Formula	Symmetry	System	Method	Remark	Result
Ru₅V	P1	-	optB88-vdW	-	density of states within about 0.4 eV of the Fermi level 0.949 states/eV per atom
AlFe₃Y₂	P6₃/mmc	Y_Fe⁰ center, 36-atom supercell	HSE06	doubtful: the cells may be in different spin or electronic states, so their differences needn't come from the stated change	density of states within about 0.4 eV of the Fermi level 0.533 states/eV per atom; spin polarisation near the Fermi level -21.05 %; net spin moment of the cell 34.93 μB; largest spin moment on one atom 2.850 μB
Al₄ZnAg₃Ba₂	P4̄m2	V_Ba⁰ center, 40-atom supercell	PBEsol	-	density of states within about 0.4 eV of the Fermi level 0.602 states/eV per atom
Sc₄Sb₃Se	Pmm2	S_Se center, 1 out of 4	PBEsol	-	density of states within about 0.4 eV of the Fermi level 0.404 states/eV per atom
A15 SnV₃	-	Au_Sn center, 1 out of 8	PBEsol	-	density of states within about 0.4 eV of the Fermi level 1.310 states/eV per atom
In₃AsSb₂	Cm	-	PBEsol	-	density of states within about 0.4 eV of the Fermi level 0.368 states/eV per atom
AlNbZrC	P6₃mc	Ta_Nb center, 1 out of 8	TM	-	density of states within about 0.4 eV of the Fermi level 0.353 states/eV per atom
Ta₂TiZr₃Ge₄	Amm2	-	AM05	-	density of states within about 0.4 eV of the Fermi level 0.511 states/eV per atom
RhBa₂	P3̄m1	-	PBEsol	-	density of states within about 0.4 eV of the Fermi level 0.637 states/eV per atom
PdIr₂Y₃	Cmmm	Pd_Ir⁰ center, 24-atom supercell	HSE06	-	density of states within about 0.4 eV of the Fermi level 0.379 states/eV per atom
GaInNAs	Pmm2	V_As⁰ center, 32-atom supercell	LDA	-	density of states within about 0.4 eV of the Fermi level 0.109 states/eV per atom
Hf₃ScN₂	P3̄m1	Sc_Hf⁰ center, 36-atom supercell	r²SCAN	-	density of states within about 0.4 eV of the Fermi level 0.649 states/eV per atom
Ga₄NiPd₃	R3	Zn_Ga center (next to 6 Ga, 1 Ni and 6 Pd), doped with 12.5% zinc	r2SCAN+rVV10	-	density of states within about 0.4 eV of the Fermi level 0.374 states/eV per atom
GaZn₇La₂	P4̄m2	-	r2SCAN+SOC	-	density of states within about 0.4 eV of the Fermi level 0.533 states/eV per atom
Ti₅Si	Cmmm	Mo_Ti center (site 1 of 3), 1 out of 30	PBEsol	-	density of states within about 0.4 eV of the Fermi level 1.264 states/eV per atom
ReMo₃S₅Se₃	Cm	-	rVV10	-	density of states within about 0.4 eV of the Fermi level 0.281 states/eV per atom
Ca4Mg2CoRh3	C2	-	PBEsol	-	density of states within about 0.4 eV of the Fermi level 0.736 states/eV per atom; spin polarisation near the Fermi level -28.38 %; shear modulus (Hill average) 27.68 GPa; Young's modulus (Hill average) 72.46 GPa; highest zone-centre vibration of the computed cell 297.5 cm⁻¹; largest spin moment on one atom 1.088 μB
Sn₈Cu₅Au₃	P3̄m1	Hᵢ⁰ center, 48-atom supercell	PBEsol	-	density of states within about 0.4 eV of the Fermi level 0.332 states/eV per atom
NiMn	P2/m	-	PBEsol	doubtful	density of states within about 0.4 eV of the Fermi level 1.275 states/eV per atom; spin polarisation near the Fermi level 2.00 %; largest spin moment on one atom 2.305 μB
Ga₃Ru₂La	P6/mmm	-	SCAN+rVV10	-	density of states within about 0.4 eV of the Fermi level 0.759 states/eV per atom
Ga₉Zn₃Sr	P1̄	-	r²SCAN	-	density of states within about 0.4 eV of the Fermi level 0.318 states/eV per atom
Ti₄Zr₃As₄	Immm	V_Zr⁰ center (11-fold site), 33-atom supercell	PBEsol	-	density of states within about 0.4 eV of the Fermi level 0.735 states/eV per atom
Fe6BSi2	P31m	neutral Si vacancy, 27-atom cell	N12	-	density of states within about 0.4 eV of the Fermi level 0.808 states/eV per atom; spin polarisation near the Fermi level -34.93 %; net spin moment of the cell 35.84 μB; largest spin moment on one atom 2.281 μB
W₂Si	Fddd	Al_Si center, 1 out of 12	PBEsol	-	density of states within about 0.4 eV of the Fermi level 0.503 states/eV per atom